Computed values

At the RPBE ΔSCF on r²SCAN+rVV10 geometries level, a surface Co atom (bonded to 7 Si, and to C of the adsorbate; 0.3 Å below the adsorbate-free surface's top heavy atom) beside intact adsorbed W(CO)6 on pristine CoSi2(111) terminated by a complete Si–Co–Si triple layer (surface coverage 0.91 nm⁻²) (remark: its lab check passed, but had no case like this; partly dissociated, with a bond stretched by over 18%; at best metastable, as a reacted form is lower) shows an E_B(Co 2p3/2) − E_B(substrate Co 2p3/2) of 0.49 eV.
At the RPBE ΔSCF on r²SCAN+rVV10 geometries level, a surface Co atom (bonded to 9 Co, and to C of the adsorbate; level with the adsorbate-free surface's top heavy atom; one of 5 alike) beside reacted Pt(MeCp)Me3 (split into C7H10Pt (on Co) and 2 × CH3 (on Co)) on pristine Co(0001) (surface coverage 1.19 nm⁻²) (remark: its lab check passed, but had no case like this; other products may be lower; about the mean of a spin-split line) shows an E_B(Co 2p3/2) − E_B(substrate Co 2p3/2) of -0.13 eV.